Task: estimate the a mean-field microkinetic model on RPBE//rev-vdW-DF2 (worse than guessing on published processes) result for thermal ALD of Rh on Rh(111) using RhCl3 and (CH3)2NNH2 (doses: 10 Pa for 2 s then 100 Pa for 10 s, with 5 s purges) (remark: this model missed its lab check; unlimited, CVD-like growth from an endless supply of gas).
Answer: net per-cycle Rh growth at 200 °C 2.0 atoms/nm², net per-cycle Rh growth at 300 °C 40 atoms/nm² and net per-cycle Rh growth at 400 °C 960 atoms/nm²